{"compound": "Ga3Al5N7P", "space_group": "P3m1", "method": "PET-MAD-S 1.6 (machine-learned potential)", "volume [Å^3/atom]": 11.7}
{"compound": "NiPbC2O6", "space_group": "R-3m, #166", "method": "r2SCAN", "magnetic moment [Bohr magnetons per atom]": 0.20}